Computed values

Task: estimate the r2SCAN+rVV10 result for a surface Cu atom (bonded to 8 Cu, and to Cl of the adsorbate; 0.1 Å above the adsorbate-free surface's top heavy atom; one of 3 alike) beside reacted HCl (split into Cl (on Cu) and H (on Cu)) on bare (100)-oriented copper surface (adsorbate coverage of 0.99 per nm²) (remark: other products may be lower).
Answer: shortest bond length Cu-Cu 2.47 Å, longest bond length Cu-Cu 2.59 Å and bond length Cu-Cl (to the adsorbate) 2.45 Å